B19 MoRh (Pmma) (+1.2% uniaxial strain along [100]) was studied in vdW-DF-cx, where its density of states within about 0.2 eV of the Fermi level equals 0.791 states/eV per atom and its mean Fermi velocity equals 5.115 10⁵ m/s.
YHBrI (P-3m1) was studied in PET-MAD-S 1.6+D3(BJ) (machine-learned potential), where its bulk modulus equals 29 GPa.
Within DFT-LDA, Cu3Nb2S8 (P-3m1) is found to have a net moment of 0.0 μB/atom.
TiMo2S8 (P-3m1) was studied in GFN1-xTB (tight binding), where its mean electron mass equals 1.62 m_e.
Mg3CdHf4Pd6 (Pm) was studied in r²SCAN, where its volume equals 19 Å³/atom.
Within GGA-PBEsol, Ce4CuPt3In2 (Amm2) is found to have a lattice constant a of 3.735 Å, a lattice constant b of 10.90 Å, a lattice constant c of 10.83 Å, a density of 10.84 g/cm³ and a mean distance to the nearest neighbour of 2.839 Å.
Mo2VS6 (C2/m) was studied in MGGAC, where its computed band gap equals 0.0 eV.
Pt3Ni3GeSi2 (I-4m2) (at 4 GPa) was studied in MS0, where its computed band gap equals 0.0 eV.
Within RPA@r2SCAN, yttrium monotelluride (YTe) (P-6m2) is found to have an energy of formation of -1.5 eV/atom.
Within HSE, rhombohedral BiFeO3 (R3c) (-1% biaxial strain in the (11-20) plane) is found to have a mean electron mass of 1.88 m_e.
Within r²SCAN, NaSrSb (P63/mmc) (+1% uniaxial strain along [1-100]) is found to have a volume of 32 Å³/atom.
Within PET-MAD-S 1.6 (machine-learned potential), Cs3H2F (I4/mmm) is found to have a lowest optical phonon at the zone centre (negative if imaginary) of 28.49 cm⁻¹.